{"formula": "ZnThBr6", "sg": "C2/m", "xc": "HSE06+D3(BJ)", "lowest optical phonon at the zone centre (negative if imaginary) [cm⁻¹]": 44.07}
{"formula": "BaPb2O3", "sg": "Immm", "xc": "HSE06 hybrid DFT", "lowest optical phonon at the zone centre (negative if imaginary) [cm⁻¹]": -245.0}
{"formula": "MgK2ZnF6", "sg": "Fm-3m", "xc": "GAM", "lowest optical phonon at the zone centre (negative if imaginary) [cm⁻¹]": 59.20, "mean electronic relative permittivity": 2.102, "long-wavelength refractive index (mean over directions)": 1.450, "birefringence (extraordinary less ordinary index)": 0.000}
{"formula": "WMo2S5Te", "sg": "P3m1", "case": "-0.5% (0001) biaxial strain", "xc": "GFN1-xTB (tight binding)", "remark": "doubtful: it relaxed to a cell whose proportions differ from the given one's by over 8%", "lowest optical phonon at the zone centre (negative if imaginary) [cm⁻¹]": 20.92}